{"formula": "bixbyite In2O3", "case": "erbium substitutional on indium, C2-symmetric In site, charge +2", "xc": "r2SCAN", "displacement of Er from the lattice site [Å]": 0.22}